Computed values

amorphous Al2O3 with 7.2 OH/nm², HfCl4 adsorbed on a full inhibitor layer of bis(dimethylamino)dimethylsilane (bound by SiMe2(NMe2)2 + H* → SiC4H12N* + C2H7N; 1.8 per nm²), less one molecule per cell,, 1.11 nm² supercell / ωB97M-V//r2SCAN+rVV10 (remark: not checked against measurements; includes a rearrangement of the surface; one patch of a glass that a learned potential made; the slab has a lower form) / molecular adsorption energy (negative if bound) -2.90 eV
amorphous HfO2 with 6.7 OH/nm², butyltrihydroxysilane adsorbed, 1.19 nm² supercell / optB88-vdW//r2SCAN+rVV10 (remark: not checked against measurements; one patch of a glass that a learned potential made) / molecular adsorption energy (negative if bound) -1.92 eV
amorphous SiO2 with 4.1 OH/nm², (cyclopentadienyl)tris(dimethylamido)hafnium adsorbed on a full inhibitor layer of benzotriazole (bound by benzotriazole + OH* → C6H4N3* + H2O; 2.1 per nm²), less one molecule per cell,, 1.45 nm² supercell / HSE06-D3(BJ)//r2SCAN+rVV10 (remark: not checked against measurements; one patch of a glass that a learned potential made; the reference layer relaxed to a lower form; the slab has a lower form) / molecular adsorption energy (negative if bound) -1.01 eV
β-Si3N4(0001) with mixed OH/NH termination (6.0 and 6.0 groups per nm², respectively), tetrakis(dimethylamido)hafnium adsorbed on a full inhibitor layer of bis(dimethylamino)dimethylsilane (bound by SiMe2(NMe2)2 + H* → SiC4H12N* + C2H7N; 2.0 per nm²), 1.50 nm² supercell / r2SCAN+rVV10 (remark: not checked against measurements; the slab has a lower form) / molecular adsorption energy (negative if bound) -0.57 eV
pristine Ru(0001), acetic acid adsorbed, 1.01 nm² supercell / r2SCAN+rVV10 / molecular adsorption energy (negative if bound) -1.11 eV
pristine Pt(111), RuO4 adsorbed, 1.07 nm² supercell / rev-vdW-DF2//r2SCAN+rVV10 (remark: this method missed its lab check on desorption; a structure isn't fully relaxed; its electronic state is in doubt) / molecular adsorption energy (negative if bound) -1.77 eV
bare W(110), dicarbonyl(methylcyclopentadienyl)(nitrosyl)molybdenum adsorbed, 1.13 nm² cell / RPBE//r2SCAN+rVV10 (remark: not checked against measurements; the adsorbed molecule has a nearly broken bond) / molecular adsorption energy (negative if bound) -3.54 eV
amorphous TiO2 with 4.1 OH/nm², tetrakis(dimethylamido)hafnium adsorbed on a full inhibitor layer of butanethiol (bound by BuSH + OH* → C4H9S* + H2O; 2.7 per nm²), 1.46 nm² supercell / optB88-vdW//r2SCAN+rVV10 (remark: not checked against measurements; one patch of a glass that a learned potential made) / molecular adsorption energy (negative if bound) -2.02 eV